First-principles data

Q: What does r²SCAN+rVV10 give for a free-standing (111) film of 5 cation layers cut from polar orthorhombic (Pca21) ZrO2 (polar axis c, in-plane lattice relaxed, with areas as cut, bare) (remark: not checked against measurements)?
A: The out-of-plane distance between metal-ion layers 1 and 2, numbered from the positively poled face is 2.989 Å, the out-of-plane distance between metal-ion layers 2 and 3, numbered from the positively poled face is 3.021 Å, the out-of-plane distance between metal-ion layers 3 and 4, numbered from the positively poled face is 3.021 Å and the out-of-plane distance between metal-ion layers 4 and 5, numbered from the positively poled face is 3.006 Å.

Q: What does r²SCAN+rVV10 give for an isolated HfO2(111) slab of 5 cation planes built from the cubic P-43m phase (at -1.5% biaxial strain, bare, held to its symmetry) (remark: not checked against measurements; keeps its phase only while its symmetry is held)?
A: The out-of-plane distance between metal-ion layers 1 and 2, numbered from the positively poled face is 2.924 Å, the out-of-plane distance between metal-ion layers 2 and 3, numbered from the positively poled face is 2.979 Å, the out-of-plane distance between metal-ion layers 3 and 4, numbered from the positively poled face is 2.980 Å and the out-of-plane distance between metal-ion layers 4 and 5, numbered from the positively poled face is 2.923 Å.

Task: estimate the r²SCAN+rVV10 result for an m-Hf0.5Zr0.5O2 (-111) slab in vacuum (P21/c, 8 cation layers) (alternating Hf/Zr layers, 4 substitution(s) of 2 F for one O per 44 Å² cell on each side) (remark: not checked against measurements).
Answer: interplanar spacing of cation planes 1 and 2, indexed from the surface with the higher vacuum energy level 3.271 Å, interplanar spacing of cation planes 2 and 3, indexed from the surface with the higher vacuum energy level 3.144 Å, interplanar spacing of cation planes 3 and 4, indexed from the surface with the higher vacuum energy level 3.149 Å, interplanar spacing of cation planes 4 and 5, indexed from the surface with the higher vacuum energy level 3.147 Å, interplanar spacing of cation planes 5 and 6, indexed from the surface with the higher vacuum energy level 3.151 Å and interplanar spacing of cation planes 6 and 7, indexed from the surface with the higher vacuum energy level 3.151 Å